First-principles data

formula	symmetry	case	method	result
Li-Ca-Ru-Ga compound LiCa3Ru2Ga6	R3m	-	SOGGA	electronic density of states near the Fermi level (within about 0.4 eV) 0.566 states/eV per atom; Ca2RuGa3–Li2RuGa3 mixing energy (R-3m endmembers as reference) 7.565 meV atom⁻¹
Ag-Pt-Au compound Ag10PtAu	Fmmm	+3% (100) biaxial strain	r2SCAN meta-GGA	electronic density of states near the Fermi level (within about 0.4 eV) 0.270 states/eV per atom; direction-averaged in-plane stress σ_ip (positive for tension) 4.810 GPa
ZrTa5C6 (zirconium tantalum carbide)	P-3m1	-	rSCAN	electronic density of states near the Fermi level (within about 0.4 eV) 0.285 states/eV per atom
SrTaP2O8	C2/m	(001) plane strained biaxially by +2%, remaining dimensions unchanged	DFT (PBEsol)	electronic density of states near the Fermi level (within about 0.4 eV) 0.410 states/eV per atom; elastic strain energy 5.744 meV atom⁻¹; direction-averaged in-plane stress σ_ip (positive for tension) 3.291 GPa
MgInGa4Se8 (magnesium indium gallium selenide)	F-43m	-	HSE06 hybrid DFT	electronic density of states near the Fermi level (within about 0.4 eV) 0.174 states/eV per atom; Voigt–Reuss–Hill shear modulus 15.24 GPa; polycrystalline Young's modulus (Hill) 42.24 GPa; elastic stiffness c11 67.44 GPa; elastic stiffness c12 58.84 GPa; elastic stiffness c44 32.95 GPa
Ta-W-Li compound Ta5WLi4	Cmmm	-	DFT-LDA	electronic density of states near the Fermi level (within about 0.4 eV) 0.714 states/eV per atom; Ta3Li2–W3Li2 mixing energy (I4/mmm endmembers as reference) -39.24 meV atom⁻¹
RuPtO4	Cmmm	-	MS0	electronic density of states near the Fermi level (within about 0.4 eV) 0.347 states/eV per atom; spin polarization around the Fermi energy 35.23 %; max. atomic spin moment m_s 0.711 μB
Y4Ti4Pb3Ge (yttrium titanium lead germanide)	I4mm	-	HSE06 hybrid DFT	electronic density of states near the Fermi level (within about 0.4 eV) 0.405 states/eV per atom; spin polarization around the Fermi energy -19.08 %; max. atomic spin moment m_s 0.962 μB
Cu4AlGaS6 (copper aluminum gallium sulfide)	Cm	-	r2SCAN meta-GGA	electronic density of states near the Fermi level (within about 0.4 eV) 0.513 states/eV per atom; frequency of the highest optical mode at Γ in the computed cell 444.4 1/cm; Cu2AlS3–Cu2GaS3 mixing energy (Imm2 endmembers as reference) 0.552 meV atom⁻¹
Y-Ni-Al compound YNi3Al4	Im-3m	-	LAK	electronic density of states near the Fermi level (within about 0.4 eV) 0.853 states/eV per atom
Ti6AlSiC4	P-6m2	-	r²SCAN+rVV10+SOC	electronic density of states near the Fermi level (within about 0.4 eV) 0.304 states/eV per atom
HfZrSb	C2/c	-	HSE03	electronic density of states near the Fermi level (within about 0.4 eV) 0.538 states/eV per atom; Zr2Sb–Hf2Sb mixing energy (I4/mmm endmembers as reference) -3.047 meV atom⁻¹
Nb4CuAgAl6	C2/m	-	DFT (PBEsol)	electronic density of states near the Fermi level (within about 0.4 eV) 0.460 states/eV per atom; Voigt–Reuss–Hill shear modulus 76.89 GPa; polycrystalline Young's modulus (Hill) 196.2 GPa; Hill-averaged Poisson ratio 0.276; longitudinal wave velocity of the polycrystalline aggregate 6.334 km/s; v_t (polycrystal) 3.525 km/s
Li-Mg-Zn-Al compound Li3MgZn6Al2	R3m	-	DFT (PBEsol)	electronic density of states near the Fermi level (within about 0.4 eV) 0.241 states/eV per atom; frequency of the highest optical mode at Γ in the computed cell 382.1 1/cm
Ca-Eu-Sn compound CaEuSn4	P2/m	-	PBEsol+SOC	electronic density of states near the Fermi level (within about 0.4 eV) 0.736 states/eV per atom; max. atomic spin moment m_s 6.571 μB; maximum absolute m_orb over all atomic sites 0.214 μB; CaSn2–EuSn2 mixing energy (P-3m1 endmembers as reference) 4.712 meV atom⁻¹
La-Ni-Au compound La3Ni2Au2	C2/m	-	OFR2	electronic density of states near the Fermi level (within about 0.4 eV) 0.743 states/eV per atom